Calculated properties

We ran r2SCAN on Na<sub>2</sub>PdBr<sub>6</sub> (sodium palladium bromide) in P-31m and found that its electric field gradient V<sub>zz</sub> at the Br site is 59.77 10²¹ V/m², its bromine quadrupole asymmetry parameter is 0.17, its bromine-79 nuclear quadrupole resonance (NQR) frequency is 224.1 MHz and its ⁷⁹Br quadrupolar coupling constant C<sub>Q</sub> is 446.1 MHz.